Calculated properties

amorphous InGaZnO4 of low density (4.75 g/cm³), In atom (with a share of the trapped electrons; neighbours O at 2.15 and 2.28 Å; nearest metal In at 3.42 Å; 3.87 Å from the defect) at an O vacancy holding one H (charge -1; as H on metal; the missing O was bonded to 1 Ga and 2 Zn; nearest metals Ga at 1.8 Å, Zn at 2.3 Å, Zn at 2.7 Å, In at 3.1 Å and Ga at 3.8 Å) by HSE06 ΔSCF on r2SCAN geometries (remark: not checked against measurements; a learned potential made the glass; metals trap two of the electrons, and in HSE06 such forms are almost never as stable as charge +1; without the cell's charged background, about 0.2 eV higher per unit of positive charge) -> ΔBE(In 3d) relative to the In mean in the defect-free film -0.33 eV